the tetragonal Sn(101)/cubic ScS(100) interface was studied in r2SCAN+rVV10, where its work of separation equals 0.94 J/m², its shortest distance across equals 2.96 Å and its contact potential equals 1.35 eV.
Within r2SCAN+rVV10, the Sr(001)/AlN(10−10) (wurtzite type) interface (remark: this method failed its lab check) is found to have a work of separation of 1.45 J/m², a work of adhesion (at most twice the metal's surface energy) of 0.84 J/m² and a contact angle of 0 degrees.